According to PBEsol+SOC, Ta2CoAl3 in P63/mmc has a density of states within about 0.4 eV of the Fermi level of 0.679 states/eV per atom.
At the vdW-DF3-opt2 level, a (001) slab of monoclinic Ti3CuAl2 in P2/m, #10 (thickness t = 13.7 Å) (remark: doubtful: it includes the strain energy of another functional's geometry) shows a surface energy of 1.97 J/m2.